Task: estimate the HSE06 result for the C$_{N}$-V$_{N}$ associate in sinoite (Si$_2$N$_2$O) (charge -1, spin 1/2, about C1 symmetry, nucleus: N with 3 Si at 1.69 to 1.74 Å, 1.72 Å from the atom with the most spin).
Answer: isotropic ¹⁴N hyperfine coupling a 16.0 MHz, axial ¹⁴N hyperfine coupling b (A∥ = a + 2b) 1.70 MHz, quadrupole coupling eQVzz/h of ¹⁴N -1.92 MHz, field-gradient asymmetry η 0.35, net spin on the atom (in its Voronoi cell) 0.034 electrons and net s spin on the atom (in its PAW sphere) 0.005 electrons

Task: estimate the DD-PBE0 on HSE06 geometries result for the point defect Ni$_{Ga}$ in wurtzite GaN (P6$_3$mc) (charge -1, spin 1, about C1 symmetry, nucleus: N with 3 Ga at 1.90 to 1.92 Å and 1 Ni at 2.01 Å, 2.01 Å from the atom with the most spin, the higher in isotropic coupling's size of 2 such).
Answer: isotropic ¹⁴N hyperfine coupling a 8.76 MHz, axial ¹⁴N hyperfine coupling b (A∥ = a + 2b) 1.99 MHz, quadrupole coupling eQVzz/h of ¹⁴N -0.74 MHz and net spin on the atom (in its Voronoi cell) 0.075 electrons

Q: What does DD-PBE0 on HSE06 geometries give for C on N's site in wurtzite AlN (P63mc) (charge +1, spin 1, about C1 symmetry, nucleus: N with 4 Al at 1.85 to 1.92 Å, 3.14 Å from the atom with the most spin, mean of 2 alike)?
A: The isotropic ¹⁴N hyperfine coupling a is 1.83 MHz, the axial ¹⁴N hyperfine coupling b (A∥ = a + 2b) is 1.54 MHz, the quadrupole coupling eQVzz/h of ¹⁴N is 0.38 MHz and the net spin on the atom (in its Voronoi cell) is 0.052 electrons.

Task: estimate the PBEsol on HSE06 geometries result for the point defect Si$_{i}$ in beta-Si$_3$N$_4$ (charge -3, spin 1/2, about C3h symmetry, nucleus: N with 3 Si at 1.73 to 1.82 Å, 2.73 Å from the atom with the most spin, mean of 3 alike).
Answer: isotropic ¹⁴N hyperfine coupling a -0.41 MHz, axial ¹⁴N hyperfine coupling b (A∥ = a + 2b) 0.27 MHz, quadrupole coupling eQVzz/h of ¹⁴N -2.22 MHz and net spin on the atom (in its Voronoi cell) 0.007 electrons

Q: What does HSE06 give for the point defect V$_{N}$ in c-BN (charge +2, spin 1/2, about Td symmetry, nucleus: N with 4 B at 1.54 to 1.57 Å, 3.78 Å from the atom with the most spin, mean of 12 alike)?
A: The isotropic ¹⁴N hyperfine coupling a is 1.05 MHz, the axial ¹⁴N hyperfine coupling b (A∥ = a + 2b) is 0.14 MHz, the quadrupole coupling eQVzz/h of ¹⁴N is 0.14 MHz, the field-gradient asymmetry η is 0.33, the net spin on the atom (in its Voronoi cell) is 0.002 electrons and the net p spin on the atom (in its PAW sphere) is 0.001 electrons.